DFT results

Li3Cs2At5 [C2/m], (0 1 0) surface plane, 9.6 Å film / HSE06 / electron affinity: 2.1 eV
MoRh2O6 [P4_2/mnm], (0 0 1) surface plane, 4.5 Å film / HSE06 (remark: doubtful) / electron affinity: 4.3 eV
Ge2STe [Pmc21], sheet, 1 layer / rSCAN (remark: doubtful) / electron affinity: 3.4 eV
Pb5STe4 [C2/m], (0 1 0) surface plane, 4.5 Å film / r²SCAN / electron affinity: 3.4 eV
SnCa3Se4, (110)-oriented film, about 12 Å thick ({100} on the underlying cubic axes), with Zn for the outermost Ca / r²SCAN / electron affinity: 5.1 eV
MoZnO4 [C2/c], 2D sheet, 2 layers / HSE06 / electron affinity: 4.6 eV
CuScO2, (11-20)-oriented film, about 10 Å thick, with In for the outermost Sc / r²SCAN / electron affinity: 3.3 eV
CuSr2O2Br [R-3m], (11-20) surface plane, 4.0 Å film / HSEsol / electron affinity: 1.4 eV
MnCaF6 [C2/m], (1 0 0) surface plane, 11.7 Å film / HSE06 / electron affinity: 5.5 eV
orthorhombic TlBr, 2D sheet, 2 layers / TM / electron affinity: 2.6 eV
GeO2 [C2/m], (0 0 1) surface plane, 10.5 Å film / r2SCAN+rVV10 / electron affinity: 5.4 eV
CsYMnBr6 [P312], (11-20) surface, 3.5 Å film / LDA+U+SOC / electron affinity: 3.2 eV
CdMgS2 [Pmmn], (0 1 0) surface plane, 10.6 Å film / WC / electron affinity: 3.9 eV
BiCuS2 [Fdd2], (1 0 0) surface plane, 9.5 Å film / LDA / electron affinity: 4.0 eV
MoW2S6 [Cm], 2D sheet, 2 layers / rev-vdW-DF2 (remark: doubtful) / electron affinity: 4.2 eV
InSnAgSe3 [Cmcm], (1 1 0) surface plane, 11.3 Å film / r2SCAN+rVV10 / electron affinity: 4.8 eV
ZnCaPH [P6_3mc], (11-20) surface plane, 4.0 Å film / BLYP / electron affinity: 2.0 eV
Zn2CdS3 [P31m], (10-10) surface plane, 17.5 Å film / BLYP+D3 / electron affinity: 3.4 eV
ZnCu2SiS3Se [Cm], (0 1 0) surface plane, 7.4 Å film / HSE06 / electron affinity: 3.6 eV
La2AuP2O [C2/m], (110) surface, 8.0 Å film / HSEsol+SOC / electron affinity: 2.5 eV
BaPtTeO6 [P312], (11-20) surface, 7.9 Å film / HISS (remark: doubtful: the cells may differ in a second way, such as a distortion that only some of them made, so their differences needn't come from the stated change) / electron affinity: 4.3 eV
LaCN2F, (110)-oriented film, about 13 Å thick (on the ordered crystal's own axes) / PBEsol / electron affinity: 2.6 eV
Hg3BeTe4 [I-42m], (1 0 0) surface plane, 15.7 Å film / PBEsol (remark: doubtful: the cells may differ in a second way, such as a distortion that only some of them made, so their differences needn't come from the stated change) / electron affinity: 4.3 eV
Rb2PoBr6 [Fm-3m], (1 1 1) surface plane, 12.5 Å film / TASK / electron affinity: 3.1 eV